{"formula": "(101) Ta2Co surface", "sg": "I4/mcm", "case": "3.9 Å slab", "xc": "EAM (force field)", "E_surf [J m⁻²]": 2.3}
{"formula": "(010) SnPb2SiCGe3 surface", "sg": "Amm2", "case": "12.4 Å slab", "xc": "DFT (PBE)", "remark": "doubtful: it includes the strain energy of another functional's geometry", "E_surf [J m⁻²]": 0.7}
{"formula": "(10-10) Sc2GaN3 surface", "sg": "P-3m1", "case": "5.5 Å slab", "xc": "DFT (PBE)", "E_surf [J m⁻²]": 1.8}
{"formula": "(11-20) Ba2Li2CS surface", "sg": "P-6m2", "case": "4.1 Å slab", "xc": "PET-MAD-S 1.6 (machine-learned potential)", "E_surf [J m⁻²]": 0.4}